r2SCAN gives interstitial C in Ta3Pd7Au2 in I4/mmm a binding energy of one added C atom of -1.22 eV, a volume that one added C atom takes up of 8.7 Å³ and a change of the cell's net moment with one C atom added of 0.00 μB.
r2SCAN predicts that interstitial C in CaCu6O8 in Fm-3m (remark: with the framework broken) has a binding energy of one added C atom of 0.92 eV.
r²SCAN+rVV10 predicts that interstitial C in SrZnBi2 in I4/mmm has a binding energy of one added C atom of -3.64 eV, a volume that one added C atom takes up of 21.0 Å³ and a change of the cell's net moment with one C atom added of 0.00 μB.
r2SCAN gives an interstitial C atom in tetragonal Ru$_{2}$Ge$_{3}$ a binding energy of one added C atom of -4.01 eV, a volume that one added C atom takes up of 10.9 Å³ and a change of the cell's net moment with one C atom added of 0.00 μB.
r²SCAN+rVV10 gives an interstitial C atom in Sn$_{5}$Te$_{7}$ in C2/m (remark: with the framework broken) a binding energy of one added C atom of -2.73 eV.
r2SCAN predicts that interstitial C in Sc4SiS3 in I4/mmm has a binding energy of one added C atom of -2.27 eV, a volume that one added C atom takes up of 13.4 Å³ and a change of the cell's net moment with one C atom added of 0.00 μB.
r2SCAN gives interstitial C in Ba2SrB18 in P4/mmm a binding energy of one added C atom of -3.56 eV, a volume that one added C atom takes up of 8.4 Å³ and a change of the cell's net moment with one C atom added of 0.00 μB.
r2SCAN predicts that interstitial C in MgZr2N3 in Pnma has a binding energy of one added C atom of -3.78 eV, a volume that one added C atom takes up of 11.4 Å³ and a change of the cell's net moment with one C atom added of 0.00 μB.
PBEsol gives an interstitial C atom in Y$_{2}$PtGe in P2$_{1}$/m a binding energy of one added C atom of -1.17 eV, a volume that one added C atom takes up of -0.6 Å³ and a change of the cell's net moment with one C atom added of 0.00 μB.
r2SCAN predicts that an interstitial C atom in MoRu$_{3}$ in P-6m2 has a binding energy of one added C atom of -0.31 eV, a volume that one added C atom takes up of 7.0 Å³ and a change of the cell's net moment with one C atom added of 0.00 μB.
r2SCAN predicts that interstitial C in Nb10C7 in C2/m has a binding energy of one added C atom of 1.53 eV, a volume that one added C atom takes up of 1.6 Å³ and a change of the cell's net moment with one C atom added of 0.00 μB.
r2SCAN predicts that the C self-interstitial in Ti$_{4}$Ta$_{2}$C$_{5}$ in C2/m has a binding energy of one added C atom of 1.09 eV, a volume that one added C atom takes up of -0.5 Å³ and a change of the cell's net moment with one C atom added of 0.00 μB.